Simulation summary

r2SCAN+U predicts that the (10-13) surface of LaFeTeO6 (space group P-31c) (remark: perhaps lowered by a distortion) has a surface energy of 1.13 J/m².
r2SCAN+rVV10 gives the (21-34) facet of Pb2TeSe (space group R-3m) a surface energy of 0.42 J/m².
r2SCAN meta-GGA predicts that the (211) facet of Y3Ni6Ga2 (space group Im-3m) (no spin) has a surface energy of 1.71 J/m².
r2SCAN meta-GGA predicts that the (10-10) facet of KAg2In3 (space group P6/mmm) has a surface energy of 0.44 J/m².
r2SCAN+rVV10 gives the (311) surface of Zr2Pd (space group Fd-3m) a surface energy of 2.03 J/m².
r2SCAN meta-GGA gives the (010) facet of orthorhombic Ba2SiO4 (space group Pnma) a surface energy of 0.81 J/m².
r2SCAN meta-GGA predicts that the (110) surface of Pb24HfTi7O40 (space group P1) has a surface energy of 0.56 J/m².
r2SCAN meta-GGA gives the (110) facet of Mg4PtCu (space group I422) a surface energy of 1.08 J/m².
r2SCAN+U+rVV10 gives the (0001) surface of Ni7TiO16 (space group P-3m1) (no spin) a surface energy of 0.20 J/m².
r2SCAN meta-GGA predicts that the (311) facet of W31Sn (space group Fm-3m) has a surface energy of 3.81 J/m².
r2SCAN+rVV10 gives the (103) facet of anti-ThCr2Si2-type Ce2BiO2 a surface energy of 0.89 J/m².
r2SCAN+U+rVV10 gives the (311) surface of spinel MnFe2O4 (space group Fd-3m) a surface energy of 1.66 J/m².
DFT (PBEsol) gives the (110) surface of Li2PdAl (space group F-43m) a surface energy of 1.10 J/m².
r2SCAN+rVV10 gives the (115) facet of Ti2AlGe3 (space group Amm2) a surface energy of 1.65 J/m².
DFT (PBEsol) gives the (100) facet of Ba3Sn5 (space group Cmcm) a surface energy of 0.58 J/m².
r2SCAN meta-GGA predicts that the (110) facet of Mo3Zn2N (space group P4_132) has a surface energy of 2.27 J/m².